When RbMgAgTe2 (space group I-4m2) is calculated with PET-OMAD-S+D3(BJ) (machine-learned potential), the formation energy is -0.73 eV/atom. We ran PBEsol on BaY2Ag3 (space group P4/mmm) and found that its formation energy is -0.29 eV/atom. When cubic iridium platinum germanide IrPtGe (space group F-43m) is calculated with optB86b-vdW, the formation energy is -0.22 eV/atom. When tetragonal indium aluminum phosphide In2Al3P5 (space group I-4m2) is calculated with HSE06, the formation energy is -0.56 eV/atom. We ran PBEsol on SrPd2SiAs (space group I4mm) and found that its formation energy is -0.83 eV/atom. We ran PBEsol on cubic Rb2AgAsF6 (space group Fm-3m) and found that its formation energy is -2.14 eV/atom. When orthorhombic MgSiO3 (space group Ibam) is calculated with MACE-MPA-0 (machine-learned potential), the formation energy is -2.95 eV/atom. Measurements on MgSiO3 (I) find a formation enthalpy of -1548.9 kJ/mol (298.15 K, HF solution calorimetry). When rhombohedral radium aluminum indium bromide RaAlInBr6 (space group R3) is calculated with r2SCAN+D3(BJ), the formation energy is -1.64 eV/atom. We ran PBEsol on LaYGaSi (space group Amm2) and found that its formation energy is -0.74 eV/atom. We ran PBEsol on tetragonal intermetallic BaAuPb3 (space group I4mm) and found that its formation energy is -0.39 eV/atom. When hexagonal hafnium nickel phosphide HfNiP (space group P-6m2) is calculated with HSE06, the formation energy is -1.21 eV/atom. We ran PBEsol on monoclinic Sn2Sb2Se5 (space group Cm) and found that its formation energy is -0.31 eV/atom. When Sn2Sb2Se5 (phase not stated) is measured, the formation enthalpy is -338.6 kJ/mol (298 K, EMF).